Calculated properties

Compound, Symmetry, Case, Functional, Formation enthalpy [eV]
NbRu2Cu, P4/mmm, "neutral Ru vacancy, 32-atom cell, from the pure elements", r²SCAN, 1.52